| Compound | Space group | Case | Theory | Calculated direct band gap [eV] |
|---|---|---|---|---|
| Sr2YAuO6 | Fm-3m | - | DD-r2SCANH | 4.090 |
| orthorhombic perovskite InYO3 | - | [001], [010] shear strain component = +0.75% | r2SCAN+rVV10 | 3.397 |